Simulation summary

compound, space group, method, remark, ΔH_f [eV/atom], lab value
Ca3SiSe, "P3m1, #156", WC, doubtful: it includes the strain energy of another functional's geometry, -0.84, -
KTlI2, P-3m1, DFT-r2SCAN, -, -1.33, -
WHfS2Se2, P3m1, DFT (LDA), doubtful: it includes the strain energy of another functional's geometry, -0.99, -
cadmoselite (cadmium(II) selenide), -, DFT-PBE, -, -0.62, "formation enthalpy -136.6 kJ/mol (α, 298.15 K, emf)"
LaYAl2O6, P3m1, WC, doubtful: it includes the strain energy of another functional's geometry, -2.93, -
Pb4SeS3, Pm-3m, MACE-MPA-0 (machine-learned potential), -, -0.55, -
HfMnSi2, "Immm, #71", DFT-PBE, -, -0.67, -
FePdB, Ima2, MACE-MPA-0 (machine-learned potential), -, -0.07, -